Computed values

Compound	Space group	Functional	Result
Ga1 In3 Sb4	P$\bar{4}$m2, no. 115	LDA	heat of formation -0.11 eV atom⁻¹
As1 B1 Cd3 O3	P6$_3$/mmc, no. 194	PBEsol	elastic stiffness coefficient c$_{44}$ 16.81 GPa; Poisson's ratio (Voigt–Reuss–Hill average) 0.336; longitudinal wave velocity of the polycrystalline aggregate 4.177 km s⁻¹; polycrystalline shear wave velocity 2.074 km s⁻¹; Θ$_D$ (elastic) 282.2 K